DFT results

Formula & Case & Method & Work function [eV] \\
\hline
WMoIrAg & (001) thin film, thickness: approx. 10 Å, indexing: ordered cell, substitution: Ta for outermost Mo & TM & 4.0 \\